Calculated properties

compound	symmetry	case	theory	remark	result
Mo	Im-3m, #229	unsupported 0.73-nm-thick nanosheet with (111) faces, made, 8 atomic layers, with 5.8 H atoms/nm² adsorbed in an ordered layer on the top face, 300 K, current along [10-1]	PBEsol on rescaled r2SCAN geometries	not checked against measurements	width-normalised ballistic conductance for a chemical potential shift of -0.2 eV 5.94 G₀/nm; width-normalised ballistic conductance for a chemical potential shift of -0.1 eV 5.50 G₀/nm; width-normalised ballistic conductance for a chemical potential shift of +0.1 eV 5.02 G₀/nm; width-normalised ballistic conductance for a chemical potential shift of +0.2 eV 4.51 G₀/nm
Ir	Fm-3m, #225	unsupported 1.11-nm-thick nanosheet with (111) faces, made, 5 atomic layers, with 7.8 N atoms/nm² adsorbed in an ordered layer on the top face, 300 K, current along [10-1]	DFT (r2SCAN)	not checked against measurements; the adsorbed layer is unstable against desorbing as molecules	width-normalised ballistic conductance for a chemical potential shift of -0.2 eV 20.1 G₀/nm; width-normalised ballistic conductance for a chemical potential shift of -0.1 eV 20.6 G₀/nm; width-normalised ballistic conductance for a chemical potential shift of +0.1 eV 19.7 G₀/nm; width-normalised ballistic conductance for a chemical potential shift of +0.2 eV 20.2 G₀/nm
WSi2	I4/mmm	free-standing 0.59 nm thick (101) film, 6 atomic layers, both faces Si-terminated and cut 0.99 Å above the next W layer, 300 K, current along [010]	PBEsol on rescaled r2SCAN geometries	not checked against measurements	ballistic conductance per unit width 6.81 G₀/nm; ballistic conductance per unit cross-sectional area 0.888 ×10¹⁵ S/m²; ratio of ballistic conductance per cross-sectional area to that of the bulk 6.54; conductivity normalised by its bulk value at the same constant τ 3.43
MoSi2	I4/mmm, #139	unsupported 1.17-nm-thick nanosheet with (001) faces, made, 9 atomic layers, both faces Si-terminated and cut 1.29 Å above the next Mo layer, with 9.7 Cl atoms/nm² adsorbed in an ordered layer on the top face, 300 K, current along [110]	RPBE on rescaled r2SCAN geometries	not checked against measurements; the adsorbed atoms are so close that they probably repel and overlap	width-normalised ballistic conductance for a chemical potential shift of -0.2 eV 5.74 G₀/nm; width-normalised ballistic conductance for a chemical potential shift of -0.1 eV 5.39 G₀/nm; width-normalised ballistic conductance for a chemical potential shift of +0.1 eV 6.17 G₀/nm; width-normalised ballistic conductance for a chemical potential shift of +0.2 eV 6.34 G₀/nm
MoP	P-6m2, #187	unsupported 0.48-nm-thick nanosheet with (0001) faces, made, 3 atomic layers, both faces P-terminated, 300 K, current along [1-100]	RPBE on rescaled r2SCAN geometries	not checked against measurements; a lower magnetic state may have been missed	width-normalised ballistic conductance for a chemical potential shift of -0.2 eV 8.02 G₀/nm; width-normalised ballistic conductance for a chemical potential shift of -0.1 eV 7.69 G₀/nm; width-normalised ballistic conductance for a chemical potential shift of +0.1 eV 7.88 G₀/nm; width-normalised ballistic conductance for a chemical potential shift of +0.2 eV 8.00 G₀/nm
RhSi	Pnma, #62	unsupported 0.32-nm-thick nanosheet with (001) faces, made, 4 atomic layers, both faces Si-terminated and cut 0.93 Å above the next Rh layer, 300 K, current along [010]	RPBE on rescaled r2SCAN geometries	not checked against measurements; the relaxation wasn't fully converged; functionals differ widely on its moments	width-normalised ballistic conductance for a chemical potential shift of -0.2 eV 4.01 G₀/nm; width-normalised ballistic conductance for a chemical potential shift of -0.1 eV 4.17 G₀/nm; width-normalised ballistic conductance for a chemical potential shift of +0.1 eV 4.56 G₀/nm; width-normalised ballistic conductance for a chemical potential shift of +0.2 eV 4.28 G₀/nm
PtSi	Pnma, #62	unsupported 0.6-nm-thick nanosheet with (001) faces, made, 8 atomic layers, both faces Si-terminated and cut 0.66 Å above the next Pt layer, 300 K, current along [010]	PBEsol + non-self-consistent spin-orbit coupling on rescaled r2SCAN geometries	not checked against measurements	ballistic conductance per unit width 6.91 G₀/nm; ballistic conductance per unit cross-sectional area 0.904 ×10¹⁵ S/m²; ratio of ballistic conductance per cross-sectional area to that of the bulk 2.22; conductivity normalised by its bulk value at the same constant τ 1.86
NbAs	I41md, #109	unsupported 0.52-nm-thick nanosheet with (100) faces, made, 3 atomic layers, 300 K, current along [010]	RPBE on rescaled r2SCAN geometries	not checked against measurements; very sensitive to the Fermi level	width-normalised ballistic conductance for a chemical potential shift of -0.2 eV 3.79 G₀/nm; width-normalised ballistic conductance for a chemical potential shift of -0.1 eV 3.43 G₀/nm; width-normalised ballistic conductance for a chemical potential shift of +0.1 eV 2.40 G₀/nm; width-normalised ballistic conductance for a chemical potential shift of +0.2 eV 2.83 G₀/nm
Ag	Fm-3m, #225	unsupported 1.74-nm-thick nanosheet with (110) faces, made, 12 atomic layers, 300 K, current along [001]	RPBE on rescaled r2SCAN geometries	not checked against measurements	width-normalised ballistic conductance for a chemical potential shift of -0.2 eV 15.8 G₀/nm; width-normalised ballistic conductance for a chemical potential shift of -0.1 eV 16.3 G₀/nm; width-normalised ballistic conductance for a chemical potential shift of +0.1 eV 16.8 G₀/nm; width-normalised ballistic conductance for a chemical potential shift of +0.2 eV 16.8 G₀/nm
Ru	P63/mmc, #194	unsupported 0.64-nm-thick nanosheet with (0001) faces, made, 3 atomic layers, with 7.9 O atoms/nm² adsorbed in an ordered layer on the top face, 300 K, current along [1-100]	PBEsol on rescaled r2SCAN geometries	not checked against measurements	ballistic conductance per unit width 11.1 G₀/nm; ballistic conductance per unit cross-sectional area 1.36 ×10¹⁵ S/m²; ratio of ballistic conductance per cross-sectional area to that of the bulk 0.958; conductivity normalised by its bulk value at the same constant τ 0.608; ballistic conductance relative to the clean film along the same crystal direction 0.838
CuAl2	I4/mcm, #140	unsupported 1.84-nm-thick nanosheet with (110) faces, made, 17 atomic layers, both faces Al-terminated and cut 1.35 Å above the next Al layer, 300 K, current along [001]	RPBE on rescaled r2SCAN geometries	not checked against measurements	width-normalised ballistic conductance for a chemical potential shift of -0.2 eV 21.0 G₀/nm; width-normalised ballistic conductance for a chemical potential shift of -0.1 eV 21.6 G₀/nm; width-normalised ballistic conductance for a chemical potential shift of +0.1 eV 21.3 G₀/nm; width-normalised ballistic conductance for a chemical potential shift of +0.2 eV 20.0 G₀/nm
Rh	Fm-3m	free-standing 1.21 nm thick (110) film, 9 atomic layers, with 9.8 Cl atoms/nm² adsorbed in an ordered layer on the top face, 300 K, current along [001]	RPBE on rescaled r2SCAN geometries	not checked against measurements; functionals differ widely on its moments; the adsorbed atoms are so close that they probably repel and overlap	ballistic conductance per unit width 20.1 G₀/nm; ballistic conductance per unit cross-sectional area 1.27 ×10¹⁵ S/m²; ratio of ballistic conductance per cross-sectional area to that of the bulk 0.545; conductivity normalised by its bulk value at the same constant τ 0.271; ballistic conductance relative to the clean film along the same crystal direction 0.798
RuAl	Pm-3m	free-standing 1.04 nm thick (100) film, 7 atomic layers, both faces Al-terminated, with 5.6 N atoms/nm² adsorbed in an ordered layer on the top face, 300 K, current along [011]	DFT (r2SCAN)	not checked against measurements	width-normalised ballistic conductance for a chemical potential shift of -0.2 eV 9.77 G₀/nm; width-normalised ballistic conductance for a chemical potential shift of -0.1 eV 8.17 G₀/nm; width-normalised ballistic conductance for a chemical potential shift of +0.1 eV 6.99 G₀/nm; width-normalised ballistic conductance for a chemical potential shift of +0.2 eV 6.45 G₀/nm
W	Im-3m, #229	unsupported 3.01-nm-thick nanosheet with (100) faces, made, 19 atomic layers, 300 K, current along [011]	PBEsol + non-self-consistent spin-orbit coupling on rescaled r2SCAN geometries	not checked against measurements	ballistic conductance per unit width 22.6 G₀/nm; ballistic conductance per unit cross-sectional area 0.585 ×10¹⁵ S/m²; ratio of ballistic conductance per cross-sectional area to that of the bulk 0.710; conductivity normalised by its bulk value at the same constant τ 0.376
TiN	Fm-3m	free-standing 0.64 nm thick (100) film, 3 atomic layers, with 5.6 N atoms/nm² adsorbed in an ordered layer on the top face, 300 K, current along [011]	DFT (r2SCAN)	not checked against measurements; the adsorbed layer is unstable against desorbing as molecules	ballistic conductance per unit width 7.33 G₀/nm; ballistic conductance per unit cross-sectional area 0.894 ×10¹⁵ S/m²; ratio of ballistic conductance per cross-sectional area to that of the bulk 0.711; conductivity normalised by its bulk value at the same constant τ 0.586; ballistic conductance relative to the clean film along the same crystal direction 0.759
NiAl	Pm-3m, #221	unsupported 1.07-nm-thick nanosheet with (111) faces, made, 13 atomic layers, both faces Al-terminated, 300 K, current along [1-21]	RPBE on rescaled r2SCAN geometries	not checked against measurements	width-normalised ballistic conductance for a chemical potential shift of -0.2 eV 10.8 G₀/nm; width-normalised ballistic conductance for a chemical potential shift of -0.1 eV 10.2 G₀/nm; width-normalised ballistic conductance for a chemical potential shift of +0.1 eV 10.3 G₀/nm; width-normalised ballistic conductance for a chemical potential shift of +0.2 eV 11.2 G₀/nm
Ta	Im-3m	free-standing 1.17 nm thick (110) film, 5 atomic layers, 300 K, current along [1-1-1]	PBEsol on rescaled r2SCAN geometries	not checked against measurements	ballistic conductance per unit width 20.0 G₀/nm; ballistic conductance per unit cross-sectional area 1.33 ×10¹⁵ S/m²; ratio of ballistic conductance per cross-sectional area to that of the bulk 0.741; conductivity normalised by its bulk value at the same constant τ 0.579
CoSi	P213, #198	unsupported 1.1-nm-thick nanosheet with (100) faces, made, 20 atomic layers, both faces Co/Si-terminated and cut 0.87 Å above the next Co/Si layer, with 5.2 O atoms/nm² adsorbed in an ordered layer on the top face, 300 K, current along the less conductive in-plane <100> axis	PBEsol on rescaled r2SCAN geometries	not checked against measurements	ballistic conductance per unit width 3.50 G₀/nm; ballistic conductance per unit cross-sectional area 0.247 ×10¹⁵ S/m²; ratio of ballistic conductance per cross-sectional area to that of the bulk 3.27; conductivity normalised by its bulk value at the same constant τ 2.12; G↑/(G↑ + G↓) in the ballistic limit (↑ = majority spin) 43 %
TaN	P-6m2, #187	unsupported 2.16-nm-thick nanosheet with (0001) faces, made, 15 atomic layers, both faces Ta-terminated, 300 K, current along [1-100]	DFT (r2SCAN)	not checked against measurements; magnetic here, unlike the bulk, perhaps spuriously; functionals differ widely on its moments; another spin state competes	ballistic conductance per unit width 6.72 G₀/nm; ballistic conductance per unit cross-sectional area 0.240 ×10¹⁵ S/m²; ratio of ballistic conductance per cross-sectional area to that of the bulk 6.72; conductivity normalised by its bulk value at the same constant τ 6.84; G↑/(G↑ + G↓) in the ballistic limit (↑ = majority spin) 20 %
CoAl	Pm-3m, #221	unsupported 1.84-nm-thick nanosheet with (100) faces, made, 13 atomic layers, both faces Al-terminated, 300 K, current along [010]	DFT-PBEsol	not checked against measurements	width-normalised ballistic conductance for a chemical potential shift of -0.2 eV 11.9 G₀/nm; width-normalised ballistic conductance for a chemical potential shift of -0.1 eV 12.3 G₀/nm; width-normalised ballistic conductance for a chemical potential shift of +0.1 eV 15.6 G₀/nm; width-normalised ballistic conductance for a chemical potential shift of +0.2 eV 19.6 G₀/nm
CoSi2	Fm-3m, #225	unsupported 1.74-nm-thick nanosheet with (111) faces, made, 17 atomic layers, both faces Si-terminated and cut 1.53 Å above the next Si layer, 300 K, current along [10-1]	RPBE on rescaled r2SCAN geometries	not checked against measurements	ballistic conductance per unit width 15.8 G₀/nm; ballistic conductance per unit cross-sectional area 0.694 ×10¹⁵ S/m²; ratio of ballistic conductance per cross-sectional area to that of the bulk 0.887; conductivity normalised by its bulk value at the same constant τ 0.767
RuSi	Pm-3m, #221	unsupported 0.42-nm-thick nanosheet with (111) faces, made, 5 atomic layers, both faces Si-terminated, 300 K, current along [10-1]	RPBE on rescaled r2SCAN geometries	not checked against measurements	ballistic conductance per unit width 4.68 G₀/nm; ballistic conductance per unit cross-sectional area 0.853 ×10¹⁵ S/m²; ratio of ballistic conductance per cross-sectional area to that of the bulk 1.93; conductivity normalised by its bulk value at the same constant τ 1.21
Nb	Im-3m, #229	unsupported 1.17-nm-thick nanosheet with (110) faces, made, 5 atomic layers, 300 K, current along [1-1-1]	PBEsol on rescaled r2SCAN geometries	not checked against measurements	ballistic conductance per unit width 20.8 G₀/nm; ballistic conductance per unit cross-sectional area 1.39 ×10¹⁵ S/m²; ratio of ballistic conductance per cross-sectional area to that of the bulk 0.723; conductivity normalised by its bulk value at the same constant τ 0.603
NiSi	Pnma, #62	unsupported 1.17-nm-thick nanosheet with (010) faces, made, 7 atomic layers, with 3.5 F atoms/nm² adsorbed in an ordered layer on the top face, 300 K, current along [100]	PBEsol on rescaled r2SCAN geometries	not checked against measurements	width-normalised ballistic conductance for a chemical potential shift of -0.2 eV 7.14 G₀/nm; width-normalised ballistic conductance for a chemical potential shift of -0.1 eV 7.75 G₀/nm; width-normalised ballistic conductance for a chemical potential shift of +0.1 eV 8.98 G₀/nm; width-normalised ballistic conductance for a chemical potential shift of +0.2 eV 8.57 G₀/nm